Simulation summary

Calculations on tetragonal strontium zirconium titanium oxide Sr2ZrTiO6 (No. 87) (at a pressure of 8 GPa) with r²SCANh yield a computed lowest direct bandgap of 4.088 eV.
With GW (G0W0@PBEsol), we obtain for ZrSiC2 (P63mc) a computed lowest direct bandgap of 1.197 eV.
Calculations on orthorhombic Sn3SiO8 (No. 71) ((001) biaxial strain, ε = +0.75%) with HSE06@PBE yield a computed lowest direct bandgap of 3.120 eV.
Calculations on tetragonal hafnium tin oxide HfSnO4 (No. 141) with r²SCAN+rVV10 yield a computed lowest direct bandgap of 3.071 eV.
As measured, HfO2 (phase not stated) has a smallest direct gap of 5.9 eV. With DFT (PBEsol), we obtain for HfO2 (Pbcn) a computed lowest direct bandgap of 4.691 eV.
With DFT (PBEsol), we obtain for WTeMo2O12 (I4mm) a computed lowest direct bandgap of 0.805 eV.
Experimentally, unstrained La2Ti2O7 (monoclinic perovskite, P21) has a band gap of 3.8 eV. Calculations on pyrochlore La2Ti2O7 ((001) biaxial strain, ε = +2%) with hybrid DFT (HSE06) yield a computed lowest direct bandgap of 4.245 eV.
Experimentally, unstrained SiC (cubic, F-43m) has a smallest direct gap of 6.0 eV (300 K). With HSE06@PBE, we obtain for 10H-SiC (No. 156) (+2.4% axial strain in the [1-100] direction) a computed lowest direct bandgap of 4.070 eV.
With GW (G0W0@PBE), we obtain for cubic TiSiO4 (No. 216) a computed lowest direct bandgap of 7.125 eV.
With hybrid DFT (HSE06), we obtain for an isolated sheet of AsSbSTe2 a computed lowest direct bandgap of 1.481 eV.
Calculations on triclinic lithium tin oxide Li4SnO4 (No. 2) with PBE0@PBE yield a computed lowest direct bandgap of 4.925 eV.
With GW (G0W0@PBE), we obtain for trigonal Al4Te2SeS (No. 156) a computed lowest direct bandgap of 2.183 eV.
Calculations on SiGe (Cm) with PBE0@PBE yield a computed lowest direct bandgap of 1.987 eV.
Calculations on cubic scandium indium nitride Sc3InN4 (No. 215) with PBE0 yield a computed lowest direct bandgap of 4.125 eV.
With HSE06@PBE, we obtain for Mg2CdZnO4 (P4/mmm) (-1% uniaxial strain along [110]) a computed lowest direct bandgap of 3.584 eV.
Calculations on tetragonal lead hafnium titanium oxide Pb2HfTiO6 (No. 123) (at a pressure of 20 GPa) with LDA+U yield a computed lowest direct bandgap of 1.882 eV.